the elementary step CH2C(O)CHC(C)O* + O* → CHC(O)CHC(C)O* + OH* on Rh(211) was studied in r2SCAN+rVV10//rev-vdW-DF2 (remark: not checked against measurements; the slab's lower magnetic state isn't used), where its reaction energy for separately adsorbed reactants and products equals -0.04 eV.
the loss of one H atom from adsorbed BH2F to the W(110) surface, leaving BHF* and H* was studied in harmonic transition-state theory on rev-vdW-DF2 (remark: this method missed its lab check on barriers), where its log10 of the forward rate coefficient in s⁻¹ at 200 °C equals 13.0, its log10 of the forward rate coefficient in s⁻¹ at 300 °C equals 13.1, its log10 of the forward rate coefficient in s⁻¹ at 400 °C equals 13.1, its log10 of the reverse rate constant in s⁻¹ at 300 °C, per site at unit coverages equals 8.8 and its log10 of the probability of reaction per surface impingement from the gas at 300 °C equals 0.0.
Bis(cyclopentadienyl)ruthenium adsorbed on bare Mo(110) slab (1.12 nm² cell) was studied in transition-state theory on rev-vdW-DF2//r2SCAN+rVV10 (remark: this method missed its lab check on desorption; crowded by its periodic images; the adsorbed molecule has a nearly broken bond), where its activation energy of non-dissociative desorption at 250 °C (Arrhenius) equals 3.70 eV, its log10 of the molecular desorption rate constant in s⁻¹ at 150 °C equals -26.9, its log10 of the molecular desorption rate constant in s⁻¹ at 250 °C equals -18.5, its log10 of the molecular desorption rate constant in s⁻¹ at 350 °C equals -12.8 and its log10 of the molecular desorption rate constant in s⁻¹ at 450 °C equals -8.7.
A Cr dopant on an Al site in AlN (charge +1, 2 unpaired electrons, no free-carrier scattering, 1e20 defects/cm³) was studied in HSE06 (partly with r2SCAN force constants) + T-matrix and Boltzmann transport (remark: the same calculation in r2SCAN missed its lab check on dopants that give free carriers; the defect's scattering is probably a little low; leaves out scattering by the defect's spin or reorientation), where its κ_L (⊥ c, 300 K) equals 218 W/m·K and its phonon thermal conductivity parallel to the c-axis at room temperature equals 203 W/m·K.
A Rh interstitial in Rh2Si (Pnma) (in an open site, not as a dumbbell, lowest such form found) was studied in PBEsol + dilute-defect thermodynamics (remark: not checked against measurements), where its Arrhenius formation energy at 300 °C at exact stoichiometry equals 4.32 eV, its E_f^eff (300 °C, 0.2 at.% excess Rh) equals 3.81 eV and its E_f^eff (300 °C, 0.2 at.% excess Si) equals 5.19 eV.
Within LAK ΔSCF on r2SCAN geometries, an O atom (neighbours Ga at 1.93 Å (which has 4 O), Zn at 2.01 Å (5 O), Zn at 2.06 Å (4 O), In at 2.23 Å (6 O); 3.59 Å from the defect) at an O vacancy (charge +2; the missing O was bonded to 1 In and 3 Zn; nearest metals Zn at 2.0 Å, In at 2.2 Å, Zn at 2.4 Å, Zn at 2.7 Å and Zn at 3.3 Å) in InGaZnO4 in the amorphous state (remark: not checked against measurements; a learned potential made the glass; includes a lasting rearrangement of the glass; without the cell's charged background, about 0.2 eV higher per unit of positive charge) is found to have a ΔBE(O 1s) relative to the O mean in the defect-free film of 0.34 eV.
an O vacancy near the interface of SiO2 on the polar faces of 4H-SiC (3.1 Å into the amorphous SiO2 from interface 1, the Si face, (0001), of 4H-SiC against SiO2, total charge 0, reaction: Si-Si + H2 → Si-H + H-Si) was studied in r2SCAN + transition-state theory with a kT/h prefactor (remark: one path at one site in one model; not checked against measurements), where its log₁₀ of the forward reaction rate (s⁻¹) including zero-point energy at 125 °C equals -7.3, its log₁₀ of the forward reaction rate (s⁻¹) including zero-point energy at 400 °C equals 1.2, its base-10 logarithm of the reverse rate constant (s⁻¹) including zero-point energy at 125 °C equals -17.0 and its base-10 logarithm of the reverse rate constant (s⁻¹) including zero-point energy at 400 °C equals -4.5.
one molybdenum atom incorporated on the nickel sublattice of NiSi at 5.0 Å below the Ni/Si-terminated (010) face (axes b < a < c) was studied in r2SCAN+rVV10 on rescaled rev-vdW-DF2 geometries (remark: the same calculation in rev-vdW-DF2 missed its lab check on pure metals), where its substitution energy of Mo for Ni relative to solid Mo and ferromagnetic bulk Ni equals 1.81 eV.
the aqueous [CeF5]²⁻ ion (trigonal bipyramidal, doublet) was studied in B3LYP-D4/C-PCM with no outer waters, where its largest harmonic wavenumber equals 382 cm-1.
Within BEEF-vdW on rev-vdW-DF2 geometries, an ordered monolayer of the carboxylic acid C12H24O2 (R-COOH → RCOO* + ½ H2, R = undecyl) on unmodified copper (111) (4.55 molecules per nm², 1 per cell) (remark: this kind of calculation missed its lab check; such changes were mostly too negative) is found to have a work function change upon coating of -0.88 eV.
Interstitial C in bixbyite In2O3 (with the pure elements as reservoirs) was studied in DFT-HSE06 (remark: a lower state may be missing; not checked against measurements), where its formation energy ΔE_f with the Fermi level at the center of the bandgap equals -0.81 eV, its most stable charge state with the Fermi level at midgap equals 4 e and its formation energy E_f of the defect with charge +4 for a Fermi level at the top of the valence band equals -6.02 eV.
C on Si's site next to interstitial O in 4H-SiC (P63mc) (4H polytype, charge 0, on the Si site with 4 C at 1.88 to 1.89 Å and the C site with 4 Si at 1.88 to 1.90 Å, atom: Si with 1 O at 1.61 Å and 3 C at 1.84 to 1.85 Å, 1.6 Å from the defect) was studied in r2SCAN ΔSCF (remark: such values missed their lab check; the frozen core may make Si's shifts 10 to 20% too large), where its Si 2p core-level shift relative to the same site in the perfect crystal equals 0.25 eV, its Si 2p core-level shift with respect to the site-averaged pristine bulk value equals 0.27 eV, its initial-state component of the silicon 2p XPS chemical shift, referenced to the same crystallographic site in the defect-free host equals 0.09 eV and its final-state relaxation contribution to the Si 2p BE shift from the perfect-lattice value at the same site equals 0.16 eV.